We ran LAK on r2SCAN geometries on a Ga atom (neighbours O at 1.77, 1.80 and 1.83 Å; nearest metal Ga at 3.09 Å; 1.73 Å from the defect) at an O vacancy (charge +1; the missing O was bonded to 2 Ga and 1 Zn; nearest metals Ga at 1.7 Å, Ga at 1.7 Å, Zn at 2.1 Å, Zn at 3.6 Å and Zn at 3.8 Å) in amorphous Ga-Zn-O with Ga:Zn = 2:1 (remark: a learned potential made the glass; this form is never the stable one in HSE06) and found that its s-like net spin within the atom's PAW radius is 0.016 electrons, its p-projected spin density integrated over the atomic PAW sphere is 0.040 electrons and its net spin of d character in the atom's projector augmented-wave sphere is 0.013 electrons.